Calculated properties

With r2SCAN+rVV10, we obtain for Ba8Se3S4 [C2/m] a minimum barium–sulfur bond distance d_min of 3.15 Å and a minimum barium–selenium bond distance d_min of 3.23 Å.
Calculations on Mg5Pt4Ge [#123] with r²SCAN yield a minimum magnesium–platinum bond distance d_min of 2.70 Å and a minimum magnesium–germanium bond distance d_min of 2.86 Å.